1. ferroelectric LiNbO3 (R3c, rhombohedral), Cd on the Li site: r²SCAN Q_Bader(Cd), q = +1 1.34 e